bare (110) face of tungsten, methoxo(methyl)bis(methylcyclopentadienyl)hafnium adsorbed on a full inhibitor layer of butanal (bound by butanal → C4H7O* + ½ H2; 4.0 per nm²), cell footprint 1.48 nm², gas pressure set to 10 Pa
functional: transition-state theory on rev-vdW-DF2//r2SCAN+rVV10
remark: not checked against measurements; with estimated vibrations
log10 θeq of the intact molecule at 250 °C, neglecting reactions: -9.8

an O vacancy with added H near the interface of amorphous HfO2 on amorphous InGaZnO4, 1.9 Å into the amorphous HfO2 from interface 1
functional: DFT (r2SCAN)
remark: one site in one model; includes a wider rearrangement of the stack; a lower structure may be missing; the passivant doesn't stay bonded at the defect; not checked against measurements
E_bind of H (isolated-atom reference, positive = stable against loss of the atom), EF at the amorphous InGaZnO4 VBM: 5.59 eV
Eb(H) at EF = midgap of a-InGaZnO4 (vs. free H atom, Eb > 0 means bound): 4.83 eV
binding energy Eb referenced to an isolated H atom, positive for a bound state, for the Fermi level at the conduction band minimum of amorphous InGaZnO4: 4.08 eV

H-terminated Si0.5Ge0.5(100)-(2×1) (one H per dimer atom), surface Ge atom (bonded to H and 2 Ge, and to C of the adsorbate; 0.1 Å above the adsorbate-free surface's top heavy atom) beside reacted hexafluorobutadiene (inserted into a surface Ge-Si bond), θ = 0.82 nm⁻²
functional: HSE06 ΔSCF on r2SCAN+rVV10 geometries
remark: its lab check passed, but had no case like this; one random arrangement of the alloy; a 3p hole stands in for the 3d one; other products may be lower
Ge 3d5/2 core-level binding energy (CLBE, from the surface's pre-adsorption vacuum level, aligned to one measured peak): 34.18 eV
XPS chemical shift of Ge 3d5/2 from the substrate component: 0.49 eV

initially bare TiN(100) after replacing 5.6 N per nm² with O, simulation cell with a 0.71 nm² cross-section parallel to the surface
functional: rev-vdW-DF2//r2SCAN+rVV10
vacuum level relative to the Fermi level: 2.89 eV
work function shift with respect to the unmodified surface: -0.30 eV

substitutional I at a top-layer Si site of the Si-terminated IrSi(011) surface, unit cell with b < a < c
functional: rev-vdW-DF2
remark: this method missed its lab check on pure metals
formation energy of substitutional I on the Si site relative to HI(g) − 1/2 H2(g) and Si(s): -0.01 eV

CaZn2 (space group Imma, orthorhombic), crystal structure from r²SCAN, cell edges a, b, c in order of increasing length
functional: PBEsol + Boltzmann transport with a constant mean free path
remark: not checked against measurements
three-axis-averaged transverse orbital Δρ/ρ(0) at Bℓ = 100 T nm (ℓ the mean free path): 2.8 %
three-axis-averaged transverse orbital Δρ/ρ(0) at Bℓ = 1000 T nm (ℓ the mean free path): 60 %
longitudinal orbital MR (three-axis average, field × mean free path = 100 T nm): 1.8 %
longitudinal orbital MR (three-axis average, field × mean free path = 1000 T nm): 28 %

bare (110) face of molybdenum, MoO2Cl2 adsorbed on a full inhibitor layer of 3-hexyne (bound by hexyne → C6H9* + ½ H2; 3.3 per nm²), less one molecule per cell,, cell footprint 1.54 nm²
functional: transition-state theory on optB88-vdW//r2SCAN+rVV10
remark: not checked against measurements; with estimated vibrations
Arrhenius activation energy Ea,des for desorption of the intact molecule, T = 400 °C: 3.98 eV
log10 of the rate constant for non-dissociative desorption in s⁻¹ at 250 °C: -20.2
log10 of the rate constant for non-dissociative desorption in s⁻¹ at 400 °C: -11.6
log10 of the rate constant for non-dissociative desorption in s⁻¹ at 550 °C: -6.2

Li8Pb3 (space group R-3m), r2SCAN structure
functional: r2SCAN + spin-orbit coupling + Boltzmann transport with a constant mean free path
remark: not checked against measurements
three-axis-averaged transverse orbital Δρ/ρ(0) at Bℓ = 100 T nm (ℓ the mean free path): 0.99 %
three-axis-averaged transverse orbital Δρ/ρ(0) at Bℓ = 1000 T nm (ℓ the mean free path): 43 %
longitudinal orbital MR (three-axis average, field × mean free path = 100 T nm): 0.44 %
longitudinal orbital MR (three-axis average, field × mean free path = 1000 T nm): 20 %

substitutional fluorine impurity (F_O) in an amorphous oxide of In and Ga in the atomic ratio 1:2, charge -1, as a fluoride ion, with two electrons trapped near it, with F bonded to Ga at 1.97 Å, In at 2.17 Å
functional: DFT (r2SCAN)
remark: a learned potential made the glass
highest local vibrational mode frequency of the defect (harmonic, frozen host): 414 cm⁻¹
net atomic charge of that F from Bader analysis: -0.80 e

N2O/AlN(0001) with NH2 and NH3 on the top-layer Al atoms in a 3:1 ratio, coverage 1.00 × 10¹⁴ cm⁻², molecular state
functional: rev-vdW-DF2//r2SCAN+rVV10
remark: not checked against measurements; the slab has an unscreened polarization field
adsorption energy (negative if bound): -0.18 eV

cation–anion codoped Pca2₁ ZrO2 (La on 6.25% of cation sites, H on 3.12% of anion sites), zero external stress, random alloy modelled by one Zr30La2O62H2 SQS
functional: r2SCAN+rVV10
mean net Bader charge of La: 2.13 e
mean net Bader charge of Zr: 2.68 e
mean net Bader charge of O: -1.35 e
mean net Bader charge of H: -0.62 e

a-SiO2 slab with 4.1 surface OH per nm², bis(cyclopentadienyl)dimethylhafnium adsorbed on a full inhibitor layer of acetic acid (bound by AcOH + OH* → C2H3O2* + H2O; 3.4 per nm²), less one molecule per cell,, cell footprint 1.45 nm², gas pressure set to 10 Pa
functional: transition-state theory on HSE06-D3(BJ)//r2SCAN+rVV10
remark: not checked against measurements; one patch of a glass that a learned potential made; the slab has a lower form; with estimated vibrations
log10 θeq of the intact molecule at 250 °C, neglecting reactions: -6.6

polar orthorhombic (Pca21) ZrO2 with Pb on 3.12% of the cation sites and compensating vacancies on 1.56% of the O sites, stress-free, one quasi-random Zr31PbO63 cell
functional: DFT (LDA)
remark: not checked against measurements
average ion-clamped dielectric constant ε∞: 5.57

the reaction SiH2Cl* → SiH2* + Cl* on Si-terminated MnP-type RhSi(011) (axes b < a < c)
functional: rev-vdW-DF2
remark: this method missed its lab check
activation energy (Ea) relative to the adsorbed reactant state: 0.10 eV

gas-phase reaction [GaMeCl2]2 → 2 GaMeCl2
functional: PBE0-D3(BJ)
ΔH_diss(298 K): 101.9 kJ/mol
ΔS(298 K, 1 bar) for the reaction: 186 J/(mol K)

H2 interstitial in amorphous Ga-Zn oxide with a cation ratio of Ga:Zn = 2:1, void-adjacent site average
functional: HSE06 (relaxed in HSE06) + transition-state theory with r2SCAN prefactors
remark: a learned potential made the glass; not checked against measurements
lg of the lowest-barrier H2 hop rate in s⁻¹ at 100 °C and charge 0: 0.8
lg of the lowest-barrier H2 hop rate in s⁻¹ at 250 °C and charge 0: 4.0
lg of the lowest-barrier H2 hop rate in s⁻¹ at 400 °C and charge 0: 5.8

CaNi2Si (space group P6_3/mmc, hexagonal)
functional: RPBE
remark: not checked against measurements
specific Sharvin conductance, (0001) plane: 0.327 ×10¹⁵ S/m²
specific Sharvin conductance, (10-10) plane: 0.899 ×10¹⁵ S/m²
specific Sharvin conductance, (11-20) plane: 0.878 ×10¹⁵ S/m²
specific Sharvin conductance, (10-11) plane: 0.857 ×10¹⁵ S/m²
average Sharvin conductance per unit area over all plane orientations: 0.739 ×10¹⁵ S/m²

Al(CH3)2ClF* → Al(CH3)ClF* + CH3* reaction on aluminum-terminated γ-TiAl(110)
functional: optB88-vdW//rev-vdW-DF2
remark: this method puts whole depositions too far uphill
reaction energy with each species adsorbed separately: 0.09 eV

H3PO4-assisted hydrolysis of the Si–N bond in the silicon nitride cluster model Si(NH2)3-NHSi(NH2)3 in aqueous solution, extra explicit waters: 3, etchant: 1 M, mechanism: associative, path: alternative to the lowest found
functional: r2SCAN-D4/SMD//B3LYP-D4
remark: this method missed its lab check; ωB97M-V's Si-N barriers are far below those from measured etch rates
Gibbs energy of activation at 25 °C taken as the largest increase from the reactants or any preceding minimum: 40.8 kJ/mol

SiH2F2 on the mixed cobalt/silicon-terminated CoSi (100) surface
functional: r2SCAN+rVV10//rev-vdW-DF2
remark: the same calculation in rev-vdW-DF2 missed its lab check; some starts fell apart, so it may be short-lived; the slab's lower magnetic state isn't used
adsorption energy E_ads (negative = bound): -1.45 eV
ΔEf (vs. HF(g), SiH4(g), H2(g)): -4.05 eV

the gas-phase ion-pair formation e⁻ + SnHI → SnI⁺ + H⁻ + e⁻
functional: ωB97M-V//ωB97X-D3(BJ)
remark: not checked against measurements
Eth (thermochemical, 0 K): 8.74 eV

gas-phase reaction Ir(EtCp)(CO)2 → Ir(EtCp)(CO) + CO
functional: a collision-limit estimate on ωB97M-V//PBE0-D3(BJ)
remark: not checked against measurements; a ground state's spin is unsure
upper bound on log10(k∞/s⁻¹) at 200 °C: -11.1
upper bound on log10(k∞/s⁻¹) at 300 °C: -5.9
upper bound on log10(k∞/s⁻¹) at 400 °C: -2.3

hydroxylated h-La2O3(0001) with 10.0 OH nm⁻², reaction HfCl4 → HfCl3* + Cl*, cell footprint 1.20 nm², gas pressure set to 10 Pa
functional: transition-state theory on optB88-vdW//r2SCAN+rVV10
remark: r2SCAN+rVV10 missed its lab check on sticking probabilities; includes a rearrangement of the surface; other bonds change too; the product can fall back, so it assumes a further step that takes 1 s; the slab has a lower form; the surface has many forms, and lower ones may exist
base-10 logarithm of the per-site net rate in s⁻¹ at 150 °C, assuming no competing reactions: 3.3
base-10 logarithm of the per-site net rate in s⁻¹ at 250 °C, assuming no competing reactions: 2.9
base-10 logarithm of the per-site net rate in s⁻¹ at 350 °C, assuming no competing reactions: 2.6
base-10 logarithm of the per-site net rate in s⁻¹ at 450 °C, assuming no competing reactions: 2.4

nickel monoaluminide (space group Pm-3m, cubic), free-standing 3.04 nm thick (110) film, number of atomic layers: 15, T: 300 K, transport axis: [001]
functional: RPBE on rescaled r2SCAN geometries
remark: not checked against measurements
ballistic conductance per unit width at E − EF = -0.2 eV: 37.0 G₀/nm
ballistic conductance per unit width at E − EF = -0.1 eV: 36.2 G₀/nm
ballistic conductance per unit width at E − EF = +0.1 eV: 35.3 G₀/nm
ballistic conductance per unit width at E − EF = +0.2 eV: 34.7 G₀/nm